Calculated properties

| Compound | Space group | System | Method | Remark | Electron-capture cross section of the +2 charge state at room temperature, direct multiphonon process [cm²] |
|---|---|---|---|---|---|
| 4H-silicon carbide | P63mc | V_C–S_C, hk configuration on C sites, total magnetic moment 0 μ_B for q = +2 and 1 μ_B for q = +1 | DD-r2SCAN + one-dimensional multiphonon theory with HSE06 coupling | from an extrapolated curve; other routes probably dominate; such values missed their lab check badly, and real capture can be far faster | 6.8e-20 |